First-principles data

1. titanium trialuminide (TiAl<sub>3</sub>), (111)-oriented film, ~11 Å thick, outermost Al replaced by Pt: HSE06 DOS near E<sub>F</sub> (about ±0.2 eV) 0.482 states/eV per atom
2. In<sub>6</sub>O (space group R-3m), fluorine substituting for oxygen (F<sub>O</sub>), 1 out of 4: SG4 (remark: doubtful) DOS near E<sub>F</sub> (about ±0.4 eV) 0.433 states/eV per atom
3. Pt3Cu4 (space group I4/mmm): BEEF-vdW DOS near E<sub>F</sub> (about ±0.2 eV) 0.574 states/eV per atom
4. Hg<sub>4</sub>MgSeTe<sub>4</sub> (space group Imm2), neutral mercury vacancy (V<sub>Hg</sub>) (site 4 of 4), 30-site supercell, all Δμ = 0 relative to the elemental phases: HSE06 (remark: doubtful: it includes the strain energy of another functional's geometry) E<sub>f</sub> 2.64 eV